Calculated properties

[r2SCAN on HSE06 geometries] zinc-blende carborundum, nickel-on-silicon substitution (Ni_Si), 3C polytype, charge +1, spin 1/2, about C3v symmetry, nucleus: Si with 4 C at 1.88 to 1.89 Å, 3.07 Å from the atom with the most spin, mean of 3 alike (remark: the isotropic part lacks core polarization): isotropic hyperfine constant a(²⁹Si) = 14.4 MHz, anisotropic HF interaction constant b for ²⁹Si (defined by A∥ = a + 2b) = -0.04 MHz
[r2SCAN on HSE06 geometries] diamond cubic Si [Fd-3m], Ge on Si's site next to interstitial Cu, charge 0, spin 1/2, about C2v symmetry, nucleus: Si with 4 Si at 2.36 Å, 4.71 Å from the atom with the most spin, mean of 2 alike (remark: probably depends on the cell's size; the isotropic part lacks core polarization): isotropic hyperfine constant a(²⁹Si) = -25.9 MHz, anisotropic HF interaction constant b for ²⁹Si (defined by A∥ = a + 2b) = -0.43 MHz